1. Cl2 adsorption on GaN(0001) covered by NH2 on 0.75 and NH3 on 0.25 of the top Ga atoms, coverage 0.95 × 10¹⁴ cm⁻², molecular state: r2SCAN+rVV10 (remark: not checked against measurements; the slab has an unscreened polarization field) adsorption energy (negative if bound) -0.61 eV
2. Pt(111)/w-Al0.67Sc0.33N(0001)/Pt(111) capacitor in short circuit, 8 cation planes thick, ordered alloy with zigzag chains of the rarer cation, fcc Pt strained to fit the film, single domain, with 1/3 O added for each outermost cation at its top interface, polarized away from the top interface: RPBE on r2SCAN+rVV10 geometries (remark: not checked against measurements; an interface reacted; includes any change in the interface's reconstruction) O insertion energy at the stoichiometric interface (μO from O2 at 0 K, no correction applied) -2.49 eV per O added
3. substitution of C2H3N3 for H2O in aqueous [Ru(C2H3N3)(H2O)5]²⁺ to form [Ru(C2H3N3)2(H2O)4]²⁺, ligand, in any protonation state: 1,2,4-triazole: r2SCAN-D4/SMD//B3LYP-D4 with no outer waters (remark: the same calculation in ωB97M-V/SMD missed its lab check; the method's mean absolute error on like measurements is 10.1 log units) log10 of the complex formation constant at 25 °C 9.1
4. gas-phase dissociation CoCp(PMe3)⁺ → CoCp + PMe3⁺: ωB97M-V//ωB97X-D3(BJ) (remark: not checked against measurements) 0 K dissociation energy 3.85 eV
5. cubic yttria, H_i–Al_Y center, charge 0, spin 1/2, on the Y site with 6 O at a mean 2.28 Å, about C1 symmetry, nucleus: O with 4 Y at 2.23 to 2.31 Å and 1 H at 2.49 Å, 2.49 Å from the atom with the most spin: PBEsol on HSE06 geometries (remark: this charge is never the stable one) isotropic part of the ¹⁷O hyperfine tensor -8.38 MHz, anisotropic ¹⁷O hyperfine coupling constant b (A∥ = a + 2b) -6.50 MHz, ¹⁷O nuclear quadrupole coupling e²Qq/h -0.57 MHz, spin density integrated over the atom's Voronoi cell 0.040 electrons
6. boron-containing [1-10] symmetric tilt boundary Σ11(113) in bcc tungsten, at interstitial sites, 3.0 atoms nm⁻² of solute: PBEsol with spin–orbit coupling + Landauer transport (remark: the same calculation in r2SCAN missed its lab check on pure metals' clean boundaries; the functionals differ widely on the added resistance; may not be converged) ΔRA relative to the clean boundary 0 fΩ m², resistance-area product 1.53 fΩ m², average probability of electron reflection 55.0 %, areal Landauer conductance 0.3599 ×10¹⁵ S/m²
7. reaction Ru(CH3)Cp(CO)2* → Ru(CH2)Cp(CO)2* + H* on Ru(0001) precovered with 6.3 CH3 per nm², supercell area of 1.59 nm²: optB88-vdW//rev-vdW-DF2 (remark: the same calculation in rev-vdW-DF2 missed its lab check on clean surfaces' barriers; the layer rearranges into a higher form than its reference, and a lower one may exist; the barrier may be too high, as the path starts above the reactants' lowest state; the search may have missed a lower arrangement of the layer) barrier height from the adsorbed reactant to the transition state 0.67 eV
8. hydroxylated α-Al2O3(0001), with 15.3 bridging OH per nm², then modified (OH replaced by Br: 0.7 per nm²), recoil ejection of Br from the surface, single trajectory, topmost Br bonded to 1 surface Al atom and given 5.596 eV of kinetic energy along the outward normal, 1.37 nm² supercell, T = 0 K: r2SCAN molecular dynamics kinetic energy of the bromine atom's motion normal to the surface at 14.8 fs into the trajectory 5.41 eV, kinetic energy of the bromine atom's motion normal to the surface at 28.3 fs into the trajectory 5.05 eV, kinetic energy of the bromine atom's motion normal to the surface at 43.3 fs into the trajectory 4.59 eV, kinetic energy of the bromine atom's motion normal to the surface at 58.3 fs into the trajectory 4.15 eV, kinetic energy of the bromine atom's motion normal to the surface at 74.8 fs into the trajectory 3.73 eV